- Ba₅In₅Sn intermetallic in P6̄m2: r2SCAN meta-GGA plasma energy 1.95 eV, RMS Fermi velocity 3.87 ×10⁵ m/s, ρλ 54.3 ×10⁻¹⁶ Ω m², minimum plasma frequency 1.66 eV, ħω_p (max) 2.08 eV, ρλ product along the best axis 49.5 ×10⁻¹⁶ Ω m²